Formula & Space group & System & Theory & ⟨d(Be–N)⟩ over 3 N neighbors of the defect Be [Å] \\
\hline
wurtzite GaN & P63mc & Fe on Ga's site next to interstitial Be, charge +2, Cs symmetry & RPBE at r²SCAN's lattice & 1.680 \\